Ni-Cd compound Ni₃Cd in No. 194 | HSE06 hybrid DFT (remark: doubtful: the cell isn't fully relaxed) | mean atomic volume: 13.3 Å³ per atom